Calculated properties

DFT (r2SCAN) run on LaNi2AsN (Cmcm), (112) surface finished: r2SCAN molecular adsorption energy of H2 = -0.10 eV
DFT (r2SCAN) run on (001) NaIr2B2 surface (I4/mmm), another cut finished: surface energy per unit area = 0.66 J m-2
r2SCAN+rVV10 run on Sc4O4SeS (P-3m1) finished: net magnetic moment μ = 0.00 μB/atom
DFT-PBE run on Cs2Ni3RhAs4 (P-4m2) finished: cell volume per atom = 23.9 A^3/atom